Calculated properties

rhombohedral Li₂TaSbO₆ [R3, no. 146]
functional: CHGNet 0.3.0+D3(BJ) (machine-learned potential)
minimum optical phonon frequency ω_min at the Γ point (imaginary modes negative): 95.01 1/cm